DFT results

RPBE//r2SCAN+rVV10 gives the reaction Si4H10(g) → Si2H5* + Si2H5* (dissociative adsorption) at two bonded surface atoms (bare Ge and bare Ge) on Ge(110) with H termination away from the reaction site (surface supercell of 1.36 nm²) (remark: not checked against measurements) an adsorption energy before reaction (negative if bound) of 0.40 eV and a reaction energy (from the separated reactants to the product) of -0.45 eV. HSE06-D3(BJ)//r2SCAN+rVV10 predicts that the reaction Hf-O-H* + SiMe3(NMe2) → Hf-O-SiMe3* + HNMe2 (next cycle's ligand exchange; following O-H* + HfCl4 → O-HfCl3* + HCl and then O-HfCl3* + H2O → O-HfCl2(OH)* + HCl and then O-HfCl2(OH)* + H2O → O-HfCl(OH)2* + HCl and then O-HfCl(OH)2* + H2O → O-Hf(OH)3* + HCl; the grafted Hf is bonded to one O and one OH of the surface) on alpha-cristobalite SiO$_2$ (101) surface, single silanol coverage 4.9 /nm² (surface supercell of 1.63 nm²) (remark: not checked against measurements) has an adsorption energy before reaction (negative if bound) of -0.88 eV, a reaction energy (from the separated reactants to the separated products) of -1.11 eV, a reaction energy (from the separated reactants to the adsorbed products, before desorption) of -1.37 eV and a desorption energy of the gaseous product of 0.26 eV. r2SCAN+rVV10 predicts that the etch step (*Si)2GeCl2 + HCl(g) → (*Si)GeCl3 + *SiH (HCl breaking the Ge-Si back bond; once the site has reacted with 1 Cl2; Ge in place of the reacting Si atom) on silicon (100)-(2×1) with a single chlorine on each dimer atom (cell area 1.18 nm²) (remark: not checked against measurements; includes the strain of a crowded layer) has an adsorption energy before reaction (negative if bound) of -0.27 eV and a reaction energy (from the separated reactants to the product) of -0.73 eV. r2SCAN+rVV10 gives the reaction Hf(NMe2)4 → Hf(NMe2)3* + NMe2* (dissociative adsorption) on TiN(100) surface without adsorbates (surface supercell of 1.16 nm²) (remark: not checked against measurements; its electronic state is in doubt) an adsorption energy before reaction (negative if bound) of -3.03 eV, a reaction energy (from the separated reactants to the product) of -2.49 eV and a reaction energy (from the separated reactants to the product, at the best site found) of -2.55 eV.